Computed values

CaIn₂Te₂S₂ (space group C2)
functional: TPSS
remark: doubtful: it includes the strain energy of another functional's geometry
ΔE_mix vs. I422 CaIn₂Te₄ and I422 CaIn₂S₄: 39.51 meV/atom